First-principles data

Q: What does HSE06 hybrid DFT give for In on Si's site next to Zn on Si's site in diamond cubic Si (Fd-3m) (charge 0, spin 1/2, about Cs symmetry, nucleus: Si with 1 Zn at 2.32 Å and 3 Si at 2.33 to 2.36 Å, 4.07 Å from the atom with the most spin) (remark: the cell is far too small for this state)?
A: The N↑ − N↓ in the atom's Voronoi cell is 0.001 electrons, the PAW-sphere s spin population of the atom is -0.001 electrons and the atomic d spin population ρ_d (PAW sphere) is 0.001 electrons.

Task: estimate the HSE06 hybrid DFT result for Ti substituting for Hf (Ti_Hf) in monoclinic hafnium oxide (charge +1, spin 1/2, about C1 symmetry, nucleus: Hf with 7 O at 2.03 to 2.27 Å, 2.27 Å from the atom with the most spin).
Answer: N↑ − N↓ in the atom's Voronoi cell -0.010 electrons, p-orbital spin population in the atom's PAW sphere -0.001 electrons and atomic d spin population ρ_d (PAW sphere) -0.010 electrons

Q: What does r²SCAN on HSE06 geometries give for the C self-interstitial next to interstitial F (C_i–F_i) in 4H-silicon carbide (P63mc, No. 186) (4H polytype, charge -2, spin 1/2, about Cs symmetry, nucleus: Si with 5 C at 1.86 to 1.95 Å, 1.87 Å from the atom with the most spin)?
A: The N↑ − N↓ in the atom's Voronoi cell is -0.001 electrons.

Task: estimate the HSE06 hybrid DFT result for Ti on Si's site next to a vacancy of N in β-Si3N4 (P63/m) (charge -2, spin 1/2, on the N site with 3 Si at a mean 1.74 Å, about Cs symmetry, nucleus: Si with 4 N at 1.67 to 1.75 Å, 2.99 Å from the atom with the most spin, mean of 2 alike).
Answer: N↑ − N↓ in the atom's Voronoi cell 0.003 electrons, PAW-sphere s spin population of the atom 0.001 electrons and p-orbital spin population in the atom's PAW sphere 0.002 electrons

Task: estimate the DD-PBE0 on HSE06 geometries result for C substituting for Si next to a Si vacancy defect (C_Si–Vac_Si) in low quartz (silica) (charge -3, spin 1/2, about C1 symmetry, nucleus: Si with 4 O at 1.58 to 1.65 Å, 3.59 Å from the atom with the most spin) (remark: HSE06, which gave the structure, may spread the hole too far).
Answer: N↑ − N↓ in the atom's Voronoi cell 0.009 electrons

Q: What does r²SCAN on HSE06 geometries give for Sb substituting for Hf (Sb_Hf) in HZO (HfZrO4) (Pc, No. 7) (polar orthorhombic phase, Hf and Zr in alternate (001) planes, charge -2, spin 1/2, about C1 symmetry, nucleus: Zr with 7 O at 2.13 to 2.35 Å, with the most spin) (remark: this charge is never the stable one; a lower, rearranged state exists)?
A: The N↑ − N↓ in the atom's Voronoi cell is 0.275 electrons.

Task: estimate the PBEsol on HSE06 geometries result for a Ge vacancy defect next to a Si vacancy defect (Vac_Ge–Vac_Si) in zinc-blende SiGe (an ordered alloy, charge -2, spin 1, about Cs symmetry, nucleus: Ge with 3 Si at 2.41 to 2.44 Å, 3.41 Å from the atom with the most spin) (remark: not a gapped ground state in this method).
Answer: N↑ − N↓ in the atom's Voronoi cell 0.183 electrons

Task: estimate the r²SCAN on HSE06 geometries result for a vacancy of Ti in rutile TiO2 (P42/mnm) (charge 0, spin 1, about C1 symmetry, nucleus: Ti with 6 O at 1.80 to 2.06 Å, 4.04 Å from the atom with the most spin) (remark: the state is in doubt).
Answer: N↑ − N↓ in the atom's Voronoi cell 0.001 electrons

Task: estimate the DD-PBE0 on HSE06 geometries result for the Zr self-interstitial (Zr_i) in m-zirconia (charge -1, spin 1/2, about C1 symmetry, nucleus: Zr with 7 O at 2.10 to 2.36 Å and 1 Zr at 2.63 Å, 5.11 Å from the atom with the most spin).
Answer: N↑ − N↓ in the atom's Voronoi cell 0.146 electrons

Q: What does DD-PBE0 on HSE06 geometries give for a N vacancy defect (Vac_N) in sinoite (disilicon dinitride oxide) (charge -2, spin 1/2, about C1 symmetry, nucleus: Si with 1 O at 1.64 Å and 3 N at 1.68 to 1.75 Å, 3.24 Å from the atom with the most spin)?
A: The N↑ − N↓ in the atom's Voronoi cell is 0.017 electrons.